Formula	Space group	System	Functional	Remark	Result	experiment
gaseous MoCp2Br2	-	name: dibromobis(cyclopentadienyl)molybdenum	ωB97M-V without VV10//ωB97X-D3(BJ)	not checked against measurements	mean static electronic polarisability 26.9 Å^3	-
W(110)/a-HfO2/W(110)	-	mean line of the regular Hf atoms 3 to 5.5 Å from the metal in the amorphous HfO2 in a stack	PBEsol on r2SCAN geometries	one small model of the interface; the stack has a lower, rebuilt form; the frozen core made Hf's shifts 21% too large in test molecules	atom-to-atom standard deviation σ of the Hf 4f chemical shift (initial state) 0.25 eV	-
the gas-phase ion-pair formation e⁻ + Rh(OH)2 → Rh(OH)⁺ + OH⁻ + e⁻	-	-	CCSD(T)//ωB97X-D3(BJ)	not checked against measurements; a ground state's spin is unsure	E_th (thermochemical, 0 K) 9.98 eV	-
polar orthorhombic (Pca21) ZrO2 with Gd on 6.25% of the cation sites and compensating vacancies on 1.56% of the O sites	-	Zr30Gd2O63 SQS (one configuration), (001) film, in-plane strain +1% biaxial, single domain, long axis labelled 1, polarization axis labelled 3 with its sense taken from the fluorite parent	r2SCAN+rVV10	-	clamped-ion piezoelectric stress constant e33 0.59 C/m2; ion-relaxation contribution to e33 -2.17 C/m2; clamped-ion C33 410 GPa	-
Al substituting for Cu at the (112)[1-10] symmetric tilt grain boundary in θ-CuAl2	-	1.21 solute atoms per nm²	r2SCAN	not checked against measurements; may include another fault beside the boundary; a lower structure may exist	lowest segregation energy relative to the same kind of site in bulk CuAl2 (negative if bound) -0.21 eV	-
Ta lattice-matched in-plane to an W(100) substrate	-	-	RPBE	the same calculation in r2SCAN+rVV10 missed its lab check on wetting	differential formation energy per atom of monolayer 1, unstrained bulk metal reference (wetting if negative) -0.67 eV; layer-resolved formation energy per atom, ML 2, relative to unstrained bulk metal -0.17 eV; layer-resolved formation energy per atom, ML 3, relative to unstrained bulk metal -0.14 eV; change in surface energy on adding the first monolayer, relative to the bulk metal -1.05 J/m²; E_b(1 ML) = (E_slab + N E_atom − E_ML/slab)/N 8.14 eV; subsurface burial energy of the first monolayer, per atom (negative if burial is favored) 0.57 eV	-
surface reaction C5H5* + O* → cyclo[CCHCHCHCH]* + OH* over Ru(10-11)	-	-	r2SCAN+rVV10//rev-vdW-DF2	the same calculation in rev-vdW-DF2 missed its lab check	E_TS − E_IS, with the reactants adsorbed separately as the initial state 1.55 eV	-
tetragonal tungsten disilicide	I4/mmm	-	RPBE//rev-vdW-DF2	-	formation energy -0.3 eV per atom	formation enthalpy -91.8 kJ/mol
organosilica glass (SiCOH) with equimolar CH3 and Si (model composition Si22C22O33H66)	-	reaction Si-O + H2 → Si-H + H-O of one molecule with one Si-O bond, site selected as typical, Si–O distance 1.63 Å, first shell of 3 O and 1 C for the attacked Si and 2 Si for the leaving O, Si–O–Si = 133°	r2SCAN+rVV10	this method missed its lab check on reaction energies; the glass is a bond-switching model	ΔG_rxn (25 °C, each gas at 1 bar) 1.74 eV; ΔG_rxn (400 °C, each gas at 1 bar) 2.21 eV; ΔG_rxn (900 °C, each gas at 1 bar) 2.82 eV	-
reaction RhCp(CO)2* → Rh(cyclo[CCHCHCHCH])(CO)2* + H* on Al/Rh-terminated RhAl(110)	-	-	rev-vdW-DF2	this method missed its lab check	activation energy (E_a) relative to the adsorbed reactant state 0.75 eV; transition-state energy referenced to the vapor-phase reactant -1.89 eV	-
dissociation of cyclo[CH(SiH2)CHCHCHCH]* into cyclo[CH(SiH)CHCHCHCH]* and H* on the Si-terminated (112) surface of tetragonal MoSi2	-	-	RPBE//rev-vdW-DF2	not checked against measurements; the surface itself rearranges	reaction energy E_rxn, non-interacting separate adsorbates -0.20 eV	-
pristine α-Al2O3(0001)	-	ordered monolayer of the thiol C6HF5S (R-SH → RS* + H*, R = pentafluorophenyl, H* on a surface anion), areal density 2.04 nm⁻², 2-molecule supercell	r2SCAN+rVV10 on rev-vdW-DF2 geometries	this kind of calculation missed its lab check; such changes were mostly too negative; a surface atom has sunk, which raises the work function, and another form may be as low	work function shift ΔΦ on coating (vacuum-level step, excluding band bending) 1.09 eV	-
model SiOCH: methylated a-SiO2, 2.8 Si-CH3 nm⁻², 1.4 OH nm⁻²	-	reaction O-H* + Ru(C6H6)(chd) → O-Ru(C6H6)(chd·H)* (Ru(C6H6)(chd) = (benzene)(1,3-cyclohexadiene)ruthenium), cell footprint 1.45 nm²	rev-vdW-DF2//r2SCAN+rVV10	not checked against measurements; one patch of a glass that a learned potential made; the slab may have a lower form	energy of the adsorbed products relative to the separated reactants -0.59 eV	-
adsorbate-free β-Si3N4(0001)	-	surface N atom (bonded to 2 Si, and to Al of the adsorbate; 0.4 Å below the adsorbate-free surface's top heavy atom; one of 3 alike) beside reacted AlMe3 (split into Al (on N) and 3 × CH3 (on Si)), adsorbate coverage of 0.67 per nm²	r2SCAN ΔSCF on r2SCAN+rVV10 geometries	its lab check passed, but had no case like this; the surface is metastable, as it has a lower form; other products may be lower	N 1s XPS binding energy referred to the vacuum level of the surface before adsorption and calibrated to a single measured peak 402.52 eV; N 1s core-level shift with respect to the substrate line -0.12 eV; N 1s core-level shift excluding final-state screening, relative to the same line of the substrate -0.06 eV; N 1s final-state shift vs. the substrate line -0.06 eV	-
GaAl7N8	Cm	Cr on Al's site, an ordered alloy, on the 4b site with 4 N neighbours at a mean 1.89 Å	r2SCAN with HSE06 band edges	less sure for a partly filled d or f shell; the host's gap may be too narrow; this method missed its lab check	(+2/+1) CTL above the VBM 0.60 eV; (+2/+1) CTL below the CBM 4.62 eV; (+1/0) CTL above the VBM 2.80 eV; donor ionization energy (+1/0) 2.43 eV; acceptor ionization energy (0/−1) 3.97 eV; (0/−1) CTL below the CBM 1.26 eV	-
Co	P63/mmc	free-standing 1.78 nm thick (0001) film, 9 atomic layers	PBEsol	this method missed its lab check on elements' work functions	work function 5.11 eV	-
B substituting for Si at the symmetric Σ3 [1-10] tilt grain boundary with (112) boundary plane in fluorite CoSi2	-	on a Si site at a distance of 1.4 Å from the grain boundary plane, 1 solute atom per 1.04 nm² of boundary	r2SCAN	not checked against measurements	impurity segregation energy with respect to a substitutional lattice site in bulk CoSi2 (negative if bound) -0.60 eV	-
a-InGaZnO4 (low density, 4.75 g/cc)	-	Zn atom (bonded to 4 O; 3.16 Å from the defect) at an O vacancy holding one H (charge +1; as H on metal; the missing O was bonded to 2 Ga and 1 Zn; nearest metals Zn at 2.0 Å, Ga at 2.5 Å, Ga at 3.3 Å, In at 3.6 Å and In at 3.7 Å)	HSE06 on r2SCAN geometries	such values missed their lab check; a learned potential made the glass; includes a lasting rearrangement of the glass; the sign means little, as η is near 1	⁶⁷Zn quadrupole coupling C_Q (eQV_zz/h) -16.0 MHz	-
wurtzite ZnO doped with 8.33% Be on the cation sites	-	zero external stress, random alloy modelled by one Zn44Be4O48 SQS	PBEsol	not checked against measurements	open-circuit longitudinal sound velocity along the c axis 6.56 km/s	-
an isolated pair of neutral Be and F atoms	-	lowest electronic state found, positive if the F end is positive	scalar-relativistic r2SCAN	-	μ at 0.25 Å separation -1.26 D; μ at 0.3 Å separation -1.76 D; μ at 0.35 Å separation -2.10 D; μ at 0.4 Å separation -2.33 D; μ at 0.45 Å separation -1.83 D; μ at 0.5 Å separation 3.72 D	-
beta-silicon carbide	-	H_i–P_Si center, energetically preferred configuration in each charge state	DD-r2SCAN	the pair may not be bound; not checked against measurements	lowest eigenvalue of the elastic dipole tensor in charge state +2, with the Fermi level at the VBM (positive for lattice expansion) -4.3 eV; middle principal elastic dipole moment at charge +2, Fermi level at VBM (sign convention: positive expands the crystal) 0.6 eV; largest principal value of the elastic dipole tensor in charge state +2 with the Fermi level at the VBM (positive for lattice expansion) 3.0 eV	-
monoclinic zirconium oxide	-	N_O–F_O center, energetically preferred configuration in each charge state	HSE06	not checked against measurements	Ω_rel for q = -1 with E_F at the valence-band maximum 3.6 Å^3; relaxation volume (charge state -1, electron reservoir at the CBM) 4.1 Å^3	-
the gas-phase reaction Ir(acac)3 → Ir(acac)2 + acac	-	acac: acetylacetonato	ωB97M-V//PBE0-D3(BJ)	not checked against measurements	bond dissociation enthalpy, ΔH_298 311.5 kJ mol⁻¹; Gibbs free energy of reaction at 298 K and 1 bar 242 kJ mol⁻¹; Gibbs free energy of reaction at 500 K and 1 bar 192 kJ mol⁻¹; Gibbs free energy of reaction at 700 K and 1 bar 142 kJ mol⁻¹	-
gaseous Al2(dmae)2Cl4 in the saturated vapor over solid Al2(dmae)2Cl4	-	molecular solid in P21/c, primitive cell of 2 formula units, assumed to pack like the corresponding gallium compound	r2SCAN+rVV10//rev-vdW-DF2	the same calculation in rev-vdW-DF2 missed its lab check on differences between like compounds; melting and decomposition are ignored	vapour-phase mole fraction at the temperature where the vapour pressure reaches 1 Torr 1	-